Task: estimate the MACE-MPA-0 (machine-learned potential) result for WNi2Co (space group Ama2).
Answer: shear modulus (Hill average) 114.1 GPa, Young's modulus (Hill average) 297.2 GPa, highest zone-centre vibration of the computed cell 253.7 cm⁻¹, Poisson's ratio (Hill average) 0.302, longitudinal speed of sound in a polycrystal 5.636 km/s and transverse speed of sound in a polycrystal 3.000 km/s

Q: What does HSE06+D3(BJ) give for 2H-TaSe2 (space group P63/mmc) (remark: doubtful: a reported test of magnetic order or of stability may not show what is said of it)?
A: The density of states within about 0.4 eV of the Fermi level is 0.539 states/eV per atom.

Task: estimate the PET-OMat-S (machine-learned potential) result for V7Ru (space group I4/mmm).
Answer: formation energy -0.17 eV per atom

Task: estimate the r2SCAN result for Ra2TeH2 (space group I4/mmm) (remark: doubtful).
Answer: hole mass (harmonic mean over directions) 5.236 m_e

Q: What does HSE12s give for the (1 1 0) facet of IrCo2Ga (space group F-43m) (4.1 Å thick)?
A: The density of states within about 0.2 eV of the Fermi level is 0.311 states/eV per atom and the largest spin moment on one atom is 2.569 μB.

Q: What does rVV10 give for a neutral vanadium self-interstitial in V2NbMoTe8 (space group Pmm2) (relative to the pure elements, supercell of 24 atoms) (remark: doubtful)?
A: The formation energy is 0.28 eV.

Task: estimate the r2SCAN+D3(BJ) result for a two-dimensional (2D) nanosheet of Sn4TeS7 (space group P3m1) (2 ML) (remark: doubtful).
Answer: ionization energy 6.55 eV

Q: What does PBEsol give for Pb6STe5 (space group P-3m1)?
A: The theoretical band gap is 0.50 eV.

Q: What does r2SCAN give for the (1 1 0) facet of CaHf4Zn5 (space group P4/mmm) (9.4 Å thick)?
A: The mean distance to the nearest neighbour is 2.814 Å, the distance between the film's outermost nuclei is 8.171 Å and the shortest distance between two atoms is 2.724 Å.

Task: estimate the OFR2 result for neutral V(Y) in Y2Sn3Sb (space group I41/amd) (simulation box of 24 atoms).
Answer: density of states within about 0.4 eV of the Fermi level 0.496 states/eV per atom

Task: estimate the PBEsol result for the (0 0 1) facet of IrRh8 (space group I4/mmm) (5.7 Å thick).
Answer: surface energy 2.87 J/m²

Task: estimate the PET-MAD-S 1.6 (machine-learned potential) result for the (100) surface of Tl2ZnF4 (space group I4/mmm) (4.1 Å film).
Answer: surface energy 0.28 J/m²

Q: What does PBEsol give for Sr2Ca2MgZn3 (space group Fmmm)?
A: The volume is 27.3 Å³ per atom.

Task: estimate the PBEsol result for the (1 1 0) facet of PtNi4 (space group I4/m) (4.0 Å thick).
Answer: work function 4.57 eV

Q: What does optB88-vdW give for the (11-20) facet of NaLiZnTe2 (space group P3m1) (6.6 Å thick)?
A: The electron affinity is 3.48 eV.

Q: What does r2SCAN+SOC give for Ba2N2At (space group C2/c)?
A: The density of states within about 0.2 eV of the Fermi level is 0.450 states/eV per atom.

Task: estimate the PBEsol result for the (0001) facet of EuOF (space group R-3m) (6.4 Å thick).
Answer: work function 5.42 eV

Q: What does PBEsol give for the (11-20) facet of LaRuSbO6 (space group P312) (5.3 Å thick)?
A: The theoretical band gap is 0.00 eV.

Task: estimate the HSE06 result for the (1 0 0) facet of Ag2GaAl6 (space group C2/m) (4.2 Å thick) (remark: doubtful: it includes the strain energy of another functional's geometry).
Answer: surface energy 1.04 J/m²

Task: estimate the TASK result for Ge substituting for Pt in L12 CrPt3 (space group Pm-3m) (16.7% Ge).
Answer: density of states within about 0.4 eV of the Fermi level 0.700 states/eV per atom, spin polarisation near the Fermi level 47.70 %, net spin moment of the cell 7.667 μB and largest spin moment on one atom 3.717 μB

Q: What does r2SCAN give for a thin film exposing the (10-10) face of YbAuSb (≈8 Å thick, Au → Cu substitution at the outermost Au sites) (remark: 4f levels left out)?
A: The theoretical band gap is 0.45 eV.

Q: What does PBEsol give for Sc4Rh2CuZn (space group R-3m)?
A: The formation energy is -0.64 eV per atom.

Task: estimate the HSE06 result for the (11-20) facet of Zr4C2SbS (space group P-6m2) (6.8 Å thick).
Answer: density of states within about 0.2 eV of the Fermi level 0.408 states/eV per atom

Q: What does r2SCAN give for LaY3PtCu3 (space group Pmm2)?
A: The density is 7.272 g/cm³, the mean distance to the nearest neighbour is 2.832 Å, the lattice constant a is 3.790 Å, the lattice constant b is 4.492 Å, the lattice constant c is 10.61 Å and the mean distance from Y to its 7 nearest neighbours is 2.990 Å.